We ran r2SCAN meta-GGA on ZrTi2Ni3Si3 (P3m1) (-1.5% biaxial strain in the (0001) plane) and found that its lowest zone-center optical phonon frequency (negative if imaginary) is 126.1 cm^-1. When intermetallic TaNb3Sn2 (Amm2) is calculated with r2SCAN meta-GGA, the lowest zone-center optical phonon frequency (negative if imaginary) is 96.87 cm^-1. We ran GFN1-xTB (tight binding) on open-framework Si (Si24) (uniaxial strain ε = -1.6% along [010]) and found that its lowest zone-center optical phonon frequency (negative if imaginary) is 46.01 cm^-1. When Mn (R-3m) (ε_biax = -2% in the (0001) plane) is calculated with MEAM (force field), the lowest zone-center optical phonon frequency (negative if imaginary) is 73.65 cm^-1. When PoGa2S4 (I4/m) ((001) plane strained biaxially by +3.6%, remaining dimensions unchanged) is calculated with r2SCAN meta-GGA, the lowest zone-center optical phonon frequency (negative if imaginary) is 87.60 cm^-1, the orientationally averaged electronic relative permittivity ε_r,∞ is 6.186, the zero-frequency electronic refractive index (directional average) is 2.487 and the double refraction (n_e − n_o) is -0.391. We ran SevenNet-l3i5 (machine-learned potential) on MgSi2O5 (Cmcm) and found that its lowest zone-center optical phonon frequency (negative if imaginary) is 146.1 cm^-1. We ran HSE06 hybrid DFT on In2GaP3 (indium gallium phosphide) (R3) and found that its lowest zone-center optical phonon frequency (negative if imaginary) is 61.74 cm^-1. When CsNaOsO4 (cesium sodium osmium oxide) (I-4) (same cell size and shape as RbNaOsO4) is calculated with r2SCAN meta-GGA, the lowest zone-center optical phonon frequency (negative if imaginary) is 77.22 cm^-1. We ran DFT (PBEsol) on LaCuIrP2 (lanthanum copper iridium phosphide) (I-4m2) and found that its lowest zone-center optical phonon frequency (negative if imaginary) is 58.08 cm^-1, its ρ_ph(300 K) in the ab plane is 94.96 μΩ cm, its c-axis resistivity due to electron-phonon scattering at room temperature is 52.29 μΩ cm, its e-ph coupling constant is 0.901 and its mean free path of electrons at room temperature is 2.702 nm. When TaFe2In (Fm-3m) is calculated with DFT (PBEsol), the lowest zone-center optical phonon frequency (negative if imaginary) is 166.4 cm^-1. We ran DFT (PBEsol) on SrCuGe (strontium copper germanide) (P63/mmc) (ε_biax = +0.8% in the (11-20) plane) and found that its lowest zone-center optical phonon frequency (negative if imaginary) is 66.61 cm^-1. We ran PET-MAD-S 1.6 (machine-learned potential) on Fr2CsAuF6 (Fm-3m) and found that its lowest zone-center optical phonon frequency (negative if imaginary) is -70.32 cm^-1.